First-principles data

With r2SCAN meta-GGA, we obtain for chalcopyrite CuGaS2 (I-42d) an energy at which optical absorption first reaches 10 per micrometre of 2.462 eV, a reflectivity R(λ = 589 nm) of 26.15 %, a n(589 nm) of 3.078, a k (589 nm) of 0.206, a n(193 nm) of 2.457 and a k (193 nm) of 1.794. In experiments on it, the refractive index is 2.67 (chalcopyrite). Calculations on AlGaMgS<sub>3</sub>Se (#8) with WC yield an energy at which optical absorption first reaches 10 per micrometre of 3.289 eV, a reflectivity R(λ = 589 nm) of 21.11 %, a n(589 nm) of 2.700, a k (589 nm) of 0.006, a n(193 nm) of 2.332 and a k (193 nm) of 2.011. With r2SCAN+rVV10, we obtain for elemental tin (#96) an energy at which optical absorption first reaches 10 per micrometre of 0.909 eV, a reflectivity R(λ = 589 nm) of 64.52 %, a n(589 nm) of 4.582, a k (589 nm) of 4.528, a n(193 nm) of 0.587 and a k (193 nm) of 2.142. In the lab, Sn (I41/amd) shows a refractive index of 1.48 (at 589 nm, reflected light polarization). Calculations on CuRb<sub>5</sub>O<sub>2</sub>Te (#123) with GW (G0W0 from r2SCAN) yield an energy at which optical absorption first reaches 10 per micrometre of 3.804 eV, a reflectivity R(λ = 589 nm) of 9.130 %, a n(589 nm) of 1.866, a k (589 nm) of 0.000, a n(193 nm) of 1.751 and a k (193 nm) of 1.150. With DD-r2SCANH, we obtain for BaAu2GeS2Se2 (P21212) an energy at which optical absorption first reaches 10 per micrometre of 3.203 eV, a reflectivity R(λ = 589 nm) of 21.33 %, a n(589 nm) of 2.716, a k (589 nm) of 0.016, a n(193 nm) of 2.369 and a k (193 nm) of 1.748. With GGA-PBEsol, we obtain for Ca2MgTeS2 (Immm) an energy at which optical absorption first reaches 10 per micrometre of 2.992 eV, a reflectivity R(λ = 589 nm) of 23.90 %, a n(589 nm) of 2.913, a k (589 nm) of 0.031, a n(193 nm) of 2.088 and a k (193 nm) of 2.343. Calculations on Cu<sub>2</sub>SiSeTe<sub>2</sub> (#36) with GGA-PBEsol yield an energy at which optical absorption first reaches 10 per micrometre of 1.031 eV, a reflectivity R(λ = 589 nm) of 38.34 %, a n(589 nm) of 3.709, a k (589 nm) of 1.373, a n(193 nm) of 1.821 and a k (193 nm) of 2.330. Calculations on Cs3TlCd2Ti2O8 (P-4) with HSE06 hybrid DFT yield an energy at which optical absorption first reaches 10 per micrometre of 4.842 eV, a reflectivity R(λ = 589 nm) of 9.299 %, a n(589 nm) of 1.877, a k (589 nm) of 0.000, a n(193 nm) of 2.215 and a k (193 nm) of 0.494.